Calculated properties

bare W(110), reaction W(CO)6 → W(CO)5* + CO* at a full inhibitor layer of butanethiol (bound by BuSH → C4H9S* + ½ H2; 6.1 per nm²), 1.48 nm² cell, gas at 10 Pa by transition-state theory on optB88-vdW//r²SCAN+rVV10 (remark: not checked against measurements; from a constrained structure, not a true saddle; other bonds change too; the inhibitors move aside, over an unknown barrier; the top may be a constrained point on the way into the layer; with estimated vibrations) => decadic logarithm of the rate coefficient in s⁻¹ for reaction out of the adsorbed state at 250 °C -45.8
amorphous HfO2 surface bearing 6.7 OH groups per nm², reaction O-H* + Hf(NMe2)4 → O-Hf(NMe2)3* + HNMe2 (Hf(NMe2)4 = tetrakis(dimethylamido)hafnium) at a full inhibitor layer of (dimethylamino)dimethyl(3,3,3-trifluoropropyl)silane (bound by SiMe2(C2H4CF3)(NMe2) + H* → SiC5H10F3* + C2H7N; 1.7 per nm²), less one molecule per cell,, 1.19 nm² cell, gas at 10 Pa by transition-state theory on HSE06-D3(BJ)//r²SCAN+rVV10 (remark: not checked against measurements; from a constrained structure, not a true saddle; one patch of a glass that a learned potential made; the true top may be higher; with estimated vibrations) => decadic logarithm of the rate coefficient in s⁻¹ for reaction out of the adsorbed state at 250 °C 9.4, log10 of the reaction probability per surface collision at 250 °C -0.1
amorphous SiO2 surface bearing 4.1 OH groups per nm², reaction Ru(tmm)(CO)3 → Ru(tmm)(CO)2* + CO (Ru(tmm)(CO)3 = tricarbonyl(trimethylenemethane)ruthenium) at a full inhibitor layer of octylphosphonic acid (bound by OctPO3H2 + OH* → PC8H18O3* + H2O; 4.1 per nm²), 1.45 nm² cell, gas at 10 Pa by transition-state theory on optB88-vdW//r²SCAN+rVV10 (remark: not checked against measurements; from a constrained structure, not a true saddle; one patch of a glass that a learned potential made; the slab has a lower form; with estimated vibrations) => decadic logarithm of the rate coefficient in s⁻¹ for reaction out of the adsorbed state at 250 °C -50.5